When the reaction Hf(NMe2)4 → C8H23HfN4* + H* (by C-H scission; Hf(NMe2)4 = tetrakis(dimethylamido)hafnium) at a full inhibitor layer of 3-hexyne (bound by hexyne → C6H9* + ½ H2; 3.2 per nm²) on clean ruthenium (0001) surface (simulation cell cross-section 1.57 nm²) is calculated with r²SCAN+rVV10 (remark: not checked against measurements; a product has no bond to the surface, and might desorb), the reaction energy to the adsorbed products, relative to the separated reactants is 0.39 eV.
We ran r²SCAN+rVV10//rev-vdW-DF2 on the reaction Rh(acac)2* + O* → Rh(acac)* + CH3C(O)2CHC(CH3)O* on Rh(211) (acac: acetylacetonate) (remark: this method puts whole depositions too far uphill; the slab's lower magnetic state isn't used) and found that its surface reaction energy ΔE, each adsorbate in its own cell is 0.23 eV.
When the reaction [C6H13S]* + Hf(NMe2)4 → NMe2* + [C6H13S]Hf(NMe2)3 (Hf(NMe2)4 = tetrakis(dimethylamido)hafnium) at a full inhibitor layer of hexanethiol (bound by HexSH + OH* → C6H13S* + H2O; 4.2 per nm²) on amorphous HfO2 film surface with an areal OH density of 6.7/nm² (simulation cell cross-section 1.19 nm²) is calculated with optB88-vdW//r²SCAN+rVV10 (remark: not checked against measurements; in the adsorbed product the ligand only bridges to the surface; one patch of a glass that a learned potential made), the reaction energy to the adsorbed products, relative to the separated reactants is 0.99 eV.
When CH3NCH2* + O* -> CH3NCH* + OH* on Mo (110) is calculated with rev-vdW-DF2 (remark: not checked against measurements), the surface reaction energy ΔE, each adsorbate in its own cell is 0.47 eV.
We ran r²SCAN+rVV10 on the reaction O-H* + benzaldehyde → O-(benzaldehyde·H)* on amorphous Al2O3 film surface with an areal OH density of 7.2/nm² (simulation cell cross-section 1.11 nm²) (remark: not checked against measurements; one patch of a glass that a learned potential made; other bonds change too; the path is probably at a poor site; the slab has a lower form) and found that its reaction energy from the separated reactants to the adsorbed products, with the surface annealed is -0.97 eV.
We ran r²SCAN+rVV10//rev-vdW-DF2 on the reaction NO* → N* + O* on Si-terminated tetragonal MoSi2(112) (remark: not checked against measurements; the surface itself rearranges) and found that its surface reaction energy ΔE, each adsorbate in its own cell is -2.84 eV.
When the formation of Mo(NH2)Cl3* and Cl* from Mo(NH2)Cl4* on the Mo/N-terminated β-Mo2N(001) slab is calculated with r²SCAN+rVV10//rev-vdW-DF2 (remark: this method puts whole depositions too far uphill; may include the slab's own magnetism), the surface reaction energy ΔE, each adsorbate in its own cell is -0.74 eV.
When the dehydrogenation of H2O2* to OOH* by adsorbed N,N'-dimethylacetamidinate to form the adsorbed amidine on Cu(111) (HMe-amd: N,N'-dimethylacetamidine, Me-amd: N,N'-dimethylacetamidinate) is calculated with r²SCAN+rVV10//rev-vdW-DF2 (remark: not checked against measurements), the surface reaction energy ΔE, each adsorbate in its own cell is -0.18 eV.